First-principles data

Within r2SCAN, CeRu4As12 in Im-3 is found to have a field gradient Vzz (Ce) of 0.00 ×10²¹ V/m², a field gradient Vzz (Ru) of 6.18 ×10²¹ V/m², a field gradient's asymmetry (Ru) of 0.00, a quadrupole coupling size (Ru) of 68.8 MHz, a highest NQR line (Ru) of 20.6 MHz and a field gradient Vzz (As) of -14.4 ×10²¹ V/m².

Within r2SCAN, the 237Np Mössbauer spectrum of Rb2Co2NpS4 in C2/m is found to have an isomer shift against NpAl2 (Np) of 15 mm/s.

Ca2Rh2Ge in C2/c was studied in r2SCAN, where its formation energy equals -0.71 eV per atom.

ScPd6Ag in P4/mmm was studied in r2SCAN, where its unscreened plasma energy of free electrons equals 4.71 eV, its least unscreened plasma energy over polarisations equals 4.34 eV, its lowest plasmon equals 8.50 eV, its sunlight absorbed by an opaque piece equals 38 %, its daylight through a 10 nm film equals 19 % and its width of hyperbolic range equals 0.00 eV.

Within r2SCAN+U+rVV10, CoSb2S2O4F12 in P-1 is found to have a bulk over shear modulus of 2.34, a longitudinal sound speed of 2.80 km/s, a transverse sound speed of 1.46 km/s, a mean sound speed of 1.63 km/s, a Debye temperature of 199 K and a minimum lattice thermal conductivity of 0.53 W/(m K).

CsPa2Br8 in P-1 was studied in r2SCAN+rVV10, where its magnetic moment equals 0.27 μB per atom.

Within r2SCAN, YPtSn3 in I4mm is found to have a permittivity at 633 nm (ε1) of 0.54 and a permittivity at 633 nm (ε2) of 34.

Within r2SCAN, RbRhIO6 in P312 is found to have a computed band gap of 0.41 eV.

Ti3NiPt2 in Cmmm was studied in r2SCAN, where its states at the Fermi level per eV per atom of its element (Ti 3d) equals 0.87, its states at the Fermi level per eV per atom of its element (Ni 3d) equals 0.55 and its states at the Fermi level per eV per atom of its element (Pt 5d) equals 0.22.

Within r2SCAN, half-Heusler ErAuSn in F-43m is found to have a shear modulus of 48.9 GPa, a Young's modulus of 125 GPa, a Poisson ratio of 0.28, a density of 11 g/cm³, a hydrostatic bulk modulus of 93.7 GPa and a universal anisotropy index of 0.09.

Within r2SCAN+U, LaCrSeO6 in P-31c is found to have an energy above hull of 52 meV/atom and a density of 5.39 g/cm³.

Sr2C2At in C2/c was studied in r2SCAN+rVV10, where its field gradient Vzz (Sr) equals -5.07 ×10²¹ V/m², its field gradient's asymmetry (Sr) equals 0.29, its quadrupole coupling size (Sr) equals 37.4 MHz, its highest NQR line (Sr) equals 6.19 MHz, its field gradient Vzz (C) equals -6.09 ×10²¹ V/m² and its field gradient's asymmetry (C) equals 0.11.

Within r2SCAN, Sc4Ti2N3S3 in C2/c is found to have a resistivity times mean free path along worst axis of 121 ×10⁻¹⁶ Ω m².

Ni12GaB5 in Immm was studied in r2SCAN, where its width of hyperbolic range equals 0.00 eV and its mean interband ε2 from 800 to 2500 nm equals 58.

LiAcSi in P6_3/mmc was studied in r2SCAN, where its formation energy equals -0.56 eV per atom.

Within r2SCAN+rVV10, Gd2(C3H2O6)3·6H2O in R32 is found to have a shear modulus of 17.1 GPa, a Young's modulus of 45.2 GPa, a Poisson ratio of 0.32, a density of 2.52 g/cm³, a hydrostatic bulk modulus of 39.6 GPa and a universal anisotropy index of 2.0.